Simulation summary

r²SCAN predicts that the strontium cobalt gold nitride Sr2CoAuN [#123] has an electronic DOS at the Fermi energy of 0.43 per eV per atom.

r²SCAN predicts that intermetallic Ti6Mn5Co [#71] has an electronic DOS at the Fermi energy of 0.69 per eV per atom.

r²SCAN gives Zr2Ni2Ge [P4/mbm] an electronic DOS at the Fermi energy of 0.45 per eV per atom.

r²SCAN predicts that Ca2ZnRuO6 [C2/m] has an electronic DOS at the Fermi energy of 0.44 per eV per atom.

r²SCAN gives Y6TeS12 [#148] an electronic DOS at the Fermi energy of 0.15 per eV per atom.

r2SCAN+rVV10 predicts that Ag3CdCl8 [C2/m] has an electronic DOS at the Fermi energy of 0.35 per eV per atom.

r²SCAN gives intermetallic Zr6ZnBi [#200] an electronic DOS at the Fermi energy of 0.94 per eV per atom.

r2SCAN+rVV10 predicts that intermetallic BaRhBi [#12] has an electronic DOS at the Fermi energy of 0.38 per eV per atom.